Simulation summary

orthorhombic CdGa2GeN4 in Pmn2_1, #31, temperature: 300 / Boltzmann equation in r2SCAN+rVV10 / direction-averaged lattice thermal conductivity κL at room temperature from dispersion-corrected r2SCAN: 44.8 W/(m K) / smallest eigenvalue of the κL tensor at room temperature (r2SCAN-BTE): 39.10 W/(m K) / anisotropy factor κ_lat(max)/κ_lat(min) at room temperature from the BTE with the r2SCAN meta-GGA: 1.26 / average phonon linewidth-to-frequency ratio at room temperature from the Boltzmann transport equation with r2SCAN: 0.39 % / proportion of κL due to wave-like phonon tunnelling at room temperature (Boltzmann equation, r2SCAN): 0.31 %
orthorhombic MgAl3SiP5 in C222_1, #20, temperature: 300 / Boltzmann equation in r2SCAN+rVV10 / direction-averaged lattice thermal conductivity κL at room temperature from dispersion-corrected r2SCAN: 39.4 W/(m K) / smallest eigenvalue of the κL tensor at room temperature (r2SCAN-BTE): 33.42 W/(m K) / anisotropy factor κ_lat(max)/κ_lat(min) at room temperature from the BTE with the r2SCAN meta-GGA: 1.28 / average phonon linewidth-to-frequency ratio at room temperature from the Boltzmann transport equation with r2SCAN: 0.39 % / proportion of κL due to wave-like phonon tunnelling at room temperature (Boltzmann equation, r2SCAN): 1.21 %
zinc blende ZnPo, temperature: 300 / Boltzmann equation in r2SCAN+rVV10 / direction-averaged lattice thermal conductivity κL at room temperature from dispersion-corrected r2SCAN: 10.84 W/(m K) / smallest eigenvalue of the κL tensor at room temperature (r2SCAN-BTE): 10.84 W/(m K) / anisotropy factor κ_lat(max)/κ_lat(min) at room temperature from the BTE with the r2SCAN meta-GGA: 1.00 / average phonon linewidth-to-frequency ratio at room temperature from the Boltzmann transport equation with r2SCAN: 0.97 % / proportion of κL due to wave-like phonon tunnelling at room temperature (Boltzmann equation, r2SCAN): 0.89 %
trigonal MoAs2Te2 in P3m1, #156, temperature: 300 / Boltzmann equation in r2SCAN+rVV10 / direction-averaged lattice thermal conductivity κL at room temperature from dispersion-corrected r2SCAN: 15.7 W/(m K) / smallest eigenvalue of the κL tensor at room temperature (r2SCAN-BTE): 0.44 W/(m K) / anisotropy factor κ_lat(max)/κ_lat(min) at room temperature from the BTE with the r2SCAN meta-GGA: 52.76 / average phonon linewidth-to-frequency ratio at room temperature from the Boltzmann transport equation with r2SCAN: 0.50 % / proportion of κL due to wave-like phonon tunnelling at room temperature (Boltzmann equation, r2SCAN): 0.00 %